{"formula": "Ti4AuGaC2(11-20)", "sg": "P-6m2", "case": "7.6 Å thick", "xc": "vdW-DF2", "DOS near EF (about ±0.2 eV) [states/eV per atom]": 0.781}
{"formula": "Ti6FeIn2", "sg": "P-62m", "case": "Zr substituting for Ti (13-fold site), 1 in 18", "xc": "PBEsol", "DOS near EF (about ±0.4 eV) [states/eV per atom]": 1.206}
{"formula": "Ca2Au3Sn2", "sg": "C2/m", "case": "point defect Ca_Sn[0] (13-fold site), cell size N_atoms = 42", "xc": "HISS", "DOS near EF (about ±0.4 eV) [states/eV per atom]": 0.228}
{"formula": "LaAl3Ge2", "sg": "P63/mmc", "case": "Zn substituting for Al (7-fold site), 1 in 18", "xc": "PET-OMat-S (machine-learned potential)", "energy of substitution [eV]": -0.01}